Computed values

Formula, System, Functional, Remark, Result
bare W(110), "reaction WCl5 → WCl4* + Cl* at a full inhibitor layer of aniline (bound by aniline → C6H6N* + ½ H2; 2.0 per nm²), 1.48 nm² cell", optB88-vdW//r2SCAN+rVV10, "not checked against measurements; from a constrained structure, not a true saddle; the inhibitors move aside, over an unknown barrier", transition-state energy relative to the separated reactants -3.47 eV; activation energy from the adsorbed state 0.51 eV
amorphous Al2O3 with 7.2 OH per nm², "reaction HCOOH → O2CH* + H* (by O-H scission), 1.11 nm² cell", HSE06-D3(BJ)//r2SCAN+rVV10, r2SCAN+rVV10 missed its lab check on barriers; one patch of a glass that a learned potential made; the slab has a lower form, transition-state energy relative to the separated reactants -0.97 eV
clean TiN(100), "reaction [C4H7O]* + HfCl4 → Cl* + [C4H7O]HfCl3* at a full inhibitor layer of butanal (bound by butanal → C4H7O* + ½ H2; 5.6 per nm²), less one molecule per cell,, 1.78 nm² supercell", rev-vdW-DF2//r2SCAN+rVV10, "not checked against measurements; from a constrained structure, not a true saddle; the top may be a constrained point on the way into the layer", transition-state energy relative to the separated reactants -0.08 eV
Ru(0001) (clean surface), "reaction HfCp2Cl2 → Hf(C5H5)2Cl* + Cl* (HfCp2Cl2 = dichlorobis(cyclopentadienyl)hafnium) at a full inhibitor layer of butanethiol (bound by BuSH → C4H9S* + ½ H2; 5.7 per nm²), 1.57 nm² supercell", rev-vdW-DF2//r2SCAN+rVV10, "not checked against measurements; a surface atom is drawn up, over an unknown barrier; from a constrained structure, not a true saddle; the inhibitors move aside, over an unknown barrier", "transition-state energy relative to the separated reactants 5.49 eV; activation energy from the adsorbed state 5.99 eV; ΔE‡ shift of the TS level by the inhibitor (inhibited − uninhibited, best site on each) 7.21 eV"